Calculated properties

WMoO4 in P-6m2, neutral Mo vacancy, 24-atom cell
functional: LDA
remark: doubtful
net spin magnetization integrated over the cell: 0.102 μB
highest spin moment of any atom: 0.022 μB

GaInAg2Te4 in I-4, Sn_Ga, 1 of 4 replaced
functional: r2SCAN
remark: doubtful
net spin magnetization integrated over the cell: 0.495 μB
highest spin moment of any atom: 0.078 μB

rhombohedral KNbO3 in R3m, W substituting for Nb, 25% W
functional: HSE06
remark: doubtful
net spin magnetization integrated over the cell: 0.500 μB
highest spin moment of any atom: 0.169 μB

theophrastite (H2NiO2), Fe_Ni, 1 of 9 replaced
functional: rev-vdW-DF2
net spin magnetization integrated over the cell: 20 μB
highest spin moment of any atom: 3.678 μB

GaAl5N6 in P31m, neutral V_N (site 2 of 3), cell size N_atoms = 36
functional: r2SCAN
net spin magnetization integrated over the cell: 1 μB
highest spin moment of any atom: 0.051 μB

NaCl-type SnTe, neutral Sn_Te, cell size N_atoms = 32
functional: PBEsol
remark: doubtful
net spin magnetization integrated over the cell: 0.483 μB
highest spin moment of any atom: 0.067 μB

BN, Ge_B in a sheet, 1 of 16 replaced
functional: PBE
net spin magnetization integrated over the cell: 1 μB
highest spin moment of any atom: 0.178 μB

calcite-type ScBO3, Sn_Sc, 25% Sn-doped
functional: r2SCAN
net spin magnetization integrated over the cell: 1 μB
highest spin moment of any atom: 0.400 μB

ScGaCu2O4 in P-3m1, neutral V_Sc, cell size N_atoms = 32
functional: PBEsol
net spin magnetization integrated over the cell: 3 μB
highest spin moment of any atom: 0.216 μB

Hf3SSe5 in P3m1, neutral V_S, cell size N_atoms = 63
functional: PBE+D3(BJ)
remark: doubtful: the moment doesn't fit the electron count, so bands are partly filled on this k-mesh
net spin magnetization integrated over the cell: 0.526 μB
highest spin moment of any atom: 0.034 μB

Ga2AlP2As in P3m1, Si substituting for P (next to 3 Al and 1 Ga), 1 in 8
functional: HSE06
remark: doubtful
net spin magnetization integrated over the cell: 0.000 μB
highest spin moment of any atom: 0.000 μB

pyrite-type MgF2, S_F, 1 of 16 replaced
functional: PBE
net spin magnetization integrated over the cell: 1 μB
highest spin moment of any atom: 0.436 μB

ZnIn2Te4 in I-4, neutral In vacancy (site 1 of 2), 35-atom cell
functional: PBEsol
remark: doubtful: the moment doesn't fit the electron count, so bands are partly filled on this k-mesh
net spin magnetization integrated over the cell: 0.716 μB
highest spin moment of any atom: 0.048 μB

YN in P63/mmc, neutral Y vacancy, 48-atom cell
functional: AM05
remark: doubtful: the moment doesn't fit the electron count, so bands are partly filled on this k-mesh
net spin magnetization integrated over the cell: 0.553 μB
highest spin moment of any atom: 0.036 μB

Zn2SSe in P3m1, Cu_Zn (next to 3 S and 1 Se), +3% (0001) epitaxial strain, dopant fraction 1/18
functional: PW91
remark: doubtful
net spin magnetization integrated over the cell: 0.299 μB
highest spin moment of any atom: 0.123 μB

GeBiSbTe4, neutral Bi_Te (next to 3 Bi) in a sheet, cell size N_atoms = 28
functional: PBE
remark: doubtful
net spin magnetization integrated over the cell: 0.299 μB
highest spin moment of any atom: 0.047 μB

SnZnN2 in R3m, neutral V_Zn, cell size N_atoms = 28
functional: PBEsol
remark: doubtful: the moment doesn't fit the electron count, so bands are partly filled on this k-mesh
net spin magnetization integrated over the cell: 1.63 μB
highest spin moment of any atom: 0.297 μB

CoMgO2 in Pc, neutral V_O (next to 3 Co and 1 Mg), cell size N_atoms = 32
functional: PBEsol
net spin magnetization integrated over the cell: 0.000 μB
highest spin moment of any atom: 2.133 μB

Zn8S7Se in P3m1, Li_Zn (site 4 of 8), 12.5% Li-doped
functional: PBEsol+D3(BJ)
remark: doubtful
net spin magnetization integrated over the cell: 0.126 μB
highest spin moment of any atom: 0.110 μB

ZrSiC2 in P3m1, neutral C vacancy (next to 4 Zr), 32-atom cell
functional: SCAN
remark: doubtful
net spin magnetization integrated over the cell: 2 μB

ZrHf2Se6 in P-3m1, Ta_Zr, 1 of 4 replaced
functional: PBE+D3(BJ)
remark: doubtful
net spin magnetization integrated over the cell: 0.103 μB
highest spin moment of any atom: 0.031 μB

Bi3SbS6, neutral V_Bi (site 3 of 3) in a sheet, cell size N_atoms = 30
functional: PBE
remark: doubtful
net spin magnetization integrated over the cell: 0.000 μB
highest spin moment of any atom: 0.000 μB

y-Y2Si2O7, Zr_Y, 1 of 8 replaced
functional: r2SCAN
net spin magnetization integrated over the cell: 1 μB

AlIn3S6 in R3, Sn substituting for Al, 1 in 4
functional: PBEsol
remark: doubtful: the moment doesn't fit the electron count, so bands are partly filled on this k-mesh
net spin magnetization integrated over the cell: 0.777 μB
highest spin moment of any atom: 0.120 μB